[PBE] Hf5NbN6 (hafnium niobium nitride) (C2/m), under biaxial strain of +1.5% in the (001) plane, other dimensions fixed: computed band gap = 0.00 eV
[r2SCAN] cubic potassium tantalate, under uniaxial strain of -4.5% in the [111] direction, other dimensions fixed: static dielectric constant = 116.9 [measured: unstrained KTaO3 (Pm-3m): static permittivity 239 (298 K)]
[r2SCAN] A-type lanthanum oxide, (11-20) plane strained biaxially by -4.5% (remark: doubtful): hole mass (harmonic mean over directions) = 1.592 m_e
[vdW-DF-C09] Mg2SnGeO6 (R3), +0.8% uniaxial strain along [1-100]: mean electron effective mass = 0.30 electron masses
[optB86b-vdW] WMoTe4, sheet, +1% biaxial strain in its plane: computed band gap = 1.04 eV
[TPSS] ordered Ga0.5Al0.5As0.5Sb0.5 (Pmm2) (remark: doubtful: it includes the strain energy of another functional's geometry): formation energy = -0.23 eV per atom
[PBEsol] ordered GeS0.5Se0.5, freestanding sheet, biaxially strained in plane by -1%: hole mass (harmonic mean over directions) = 0.140 m_e, energy relative to the unstrained cell = 1.979 meV/atom, mean in-plane stress, positive in tension = -0.755 N/m
[PBE] Y2O3 (R-3c): lowest optical phonon at the zone centre (negative if imaginary) = 143.5 cm⁻¹, mean electronic relative permittivity = 4.141 [measured: Y2O3 (Ia-3): electronic permittivity 3.64]
[MACE-MPA-0 (machine-learned potential)] ordered Mg0.5Zn0.5Sc2O4 (F-43m): bulk modulus = 149 GPa
[PBE] ordered Sn0.25Si0.75O2 (P2/m), (001) plane strained biaxially by -1.6%: mean electron effective mass = 0.48 electron masses
[MACE-MPA-0 (machine-learned potential)] C5Si3Ti2 (R3m), under biaxial strain of +3% in the (0001) plane, other dimensions fixed: energy relative to the unstrained cell = 28.12 meV/atom, mean in-plane stress, positive in tension = 11.85 GPa
[PBEsol] BaAl2ZrO6 (P4/mmm), at 5 GPa: lattice constant a = 3.716 Å, lattice constant c = 7.396 Å, density = 6.153 g/cm³, mean distance to the nearest neighbour = 1.984 Å, shortest distance from O to its first shell of neighbours = 1.798 Å, longest distance from O to its first shell of neighbours = 1.900 Å
[PBEsol] GeO2 (germanium dioxide) (C222_1), (001) plane strained biaxially by +1%: longest distance from O to its first shell of neighbours = 1.756 Å, strain normal to the (001) plane = -0.249 %
[MACE-MPA-0+D3(BJ) (machine-learned potential)] Al2HgO6Si (P-3m1) (remark: without LO-TO splitting): highest zone-center phonon frequency = 868 cm⁻¹
[LDA] ordered Sb0.5P0.5AsGa (Imm2): computed band gap = 0.00 eV
[PET-MAD-S 1.6 (machine-learned potential)] Ge3Si3N8 (Pm): volume = 11.3 Å³ per atom